Crystal, Functional, Conduction-band effective mass [m_e]
calcite-type NaNO₃, PBEsol+D3(BJ), 2.41